Simulation summary

[PBEsol + Kubo-Greenwood] cubic osmium monosilicide (OsSi) (space group Pm-3m), osmium atoms randomly occupying silicon lattice sites, defect concentration 6.1 per 100 sites overall, 12% on the Si sublattice, FM starting configuration, frozen lattice, orientationally averaged, 1/ρ = 1/ρ_↑ + 1/ρ_↓ (remark: spin mixing could raise it; spin-orbit coupling, which is left out, would probably raise it; relaxed without spin): residual resistivity = 155 μΩ cm, residual resistivity per defect concentration = 25 μΩ cm per % of sites
[PBEsol + Kubo-Greenwood] cubic scandium trialuminide (Al3Sc) (space group Pm-3m), ruthenium atoms randomly occupying aluminum lattice sites, Al-site fraction 8%, overall site fraction 5.8/100, no phonons, direction-averaged: residual resistivity = 114 μΩ cm, residual resistivity per defect concentration = 20 μΩ cm per % of sites
[r²SCAN + Kubo-Greenwood on PBEsol geometries] cubic wolfram (W) (space group Im-3m), zinc atoms randomly occupying tungsten lattice sites, concentration of 12.0 per 100 host sites, no thermal vibrations, isotropic average (remark: spin-orbit coupling, which is left out, would probably raise it): residual resistivity = 90.1 μΩ cm, residual resistivity per defect concentration = 7.5 μΩ cm per % of sites
[r²SCAN + Kubo-Greenwood on PBEsol geometries] Mo (space group Im-3m), randomly placed Ga atoms on Mo sites, 3.0 per 100 lattice sites, atoms at rest, averaged over directions: residual resistivity = 20.0 μΩ cm, residual resistivity per defect concentration = 6.7 μΩ cm per % of sites